Simulation summary

- orthorhombic Sc2S2Te (Immm, #71): DFT (PBEsol) minimum optical phonon frequency ω_min at the Γ point (imaginary modes negative) 48.79 1/cm
- MgAuSb (F-43m), -1% biaxial strain in the (001) plane: PET-OMAD-S (machine-learned potential) minimum optical phonon frequency ω_min at the Γ point (imaginary modes negative) 122.4 1/cm
- tetragonal barium silver thallium selenide BaAg2TlSe4 (I-42m, #121): PET-OMAD-S (machine-learned potential) minimum optical phonon frequency ω_min at the Γ point (imaginary modes negative) 22.08 1/cm
- BeCo2Si (P4/mmm): r2SCAN meta-GGA minimum optical phonon frequency ω_min at the Γ point (imaginary modes negative) 205.2 1/cm
- monoclinic SrSnP2O8 (C2/m, #12): SevenNet-l3i5 (machine-learned potential) minimum optical phonon frequency ω_min at the Γ point (imaginary modes negative) -28.59 1/cm
- orthorhombic intermetallic Au6CdBi (Pmm2, #25): DFT (PBEsol) minimum optical phonon frequency ω_min at the Γ point (imaginary modes negative) 29.70 1/cm
- tetragonal intermetallic MoPt7 (I4/mmm, #139): EAM (force field) minimum optical phonon frequency ω_min at the Γ point (imaginary modes negative) 69.30 1/cm
- Co2NiGa (P4/mmm): r2SCAN meta-GGA minimum optical phonon frequency ω_min at the Γ point (imaginary modes negative) 157.4 1/cm